Computed values

Experiment gives Ca2Nb2O7 (phase not stated) a refractive index of 1.97 (single crystal, least principal value). monoclinic calcium pyroniobate in C2/m was studied in PBEsol, where its lowest ω_opt(Γ) (< 0 if imaginary) equals 78.65 cm-1, its average ε_∞ equals 3.617, its directionally averaged lattice thermal conductivity κ_L at room temperature equals 4.592 W/m·K, its Tr(κ_L)/3 at room temperature with zero isotopic mass variance equals 4.600 W/m·K and its long-wavelength index of refraction (isotropic average) equals 1.902.
2H-SiC in P63mc (+2.4% shear strain between [11-20] and [1-100]) was studied in Tersoff (force field), where its lowest ω_opt(Γ) (< 0 if imaginary) equals 341.7 cm-1.
Within PBEsol, monoclinic SnGeS2 in Cm is found to have a lowest ω_opt(Γ) (< 0 if imaginary) of 55.82 cm-1.
Within HSE12, hexagonal titanium monoxide in P-62m ((0001) plane strained biaxially by +1.5%) is found to have a lowest ω_opt(Γ) (< 0 if imaginary) of 261.2 cm-1.
Within PBEsol, orthorhombic Zn2Cd3SSe4 in Imm2 ((001) plane strained biaxially by +0.75%) is found to have a lowest ω_opt(Γ) (< 0 if imaginary) of 37.94 cm-1.
tetragonal Ta3ZrW2 in P4/mmm was studied in vdW-DF3-opt1, where its lowest ω_opt(Γ) (< 0 if imaginary) equals 61.31 cm-1.
Within PBEsol, trigonal Ba3Al2 in P-3m1 is found to have a lowest ω_opt(Γ) (< 0 if imaginary) of 49.42 cm-1.
In5PSb4 in R3m (+3% biaxial strain in the (0001) plane, other dimensions held) was studied in MACE-MPA-0 (machine-learned potential), where its lowest ω_opt(Γ) (< 0 if imaginary) equals 27.07 cm-1.